DFT (LDA) run on PdPb₂ (I4/mcm, #140), +1% biaxial strain in the (001) plane, other dimensions held finished: density of states within about 0.2 eV of the Fermi energy = 0.511 states/eV per atom
DFT-PBEsol run on Na4BaCS (P-6m2), on the lattice of Na4SrCS finished: density of states within about 0.2 eV of the Fermi energy = 0.456 states/eV per atom
MS2 run on Nb3Ir (Pm-3n), +2.4% biaxial strain in the (001) plane (remark: doubtful: the k-mesh, or the interpolation on it, may be too coarse) finished: density of states within about 0.2 eV of the Fermi energy = 0.627 states/eV per atom
DFT-r2SCAN run on SnMoSe₄, ultrathin sheet finished: density of states within about 0.2 eV of the Fermi energy = 0.312 states/eV per atom